Computed values

DFT-r2SCAN run on Ce2CrN3 (space group Immm) finished: bulk modulus = 180 GPa
r2SCAN+U run on InAl2TiO6 (space group R32) finished: magnetic moment = 0.00 μB/atom